WC gives Pt5NiZn4 (P4/mmm, no. 123) an E_f of -0.45 eV/atom.
r²SCAN gives CsRbV2N4 (F-43m) an E_f of -0.99 eV/atom.
PET-OMat-S (machine-learned potential) gives CaHfCl6 (R-3, no. 148) an E_f of -2.25 eV/atom.
GGA-PBEsol gives Al3Cu2Co2 (C2/m, no. 12) an E_f of -0.21 eV/atom.